r2SCAN+rVV10 gives Au1 Na3 Se2 [R-3c, #167] a net moment of 0.00 μB/atom.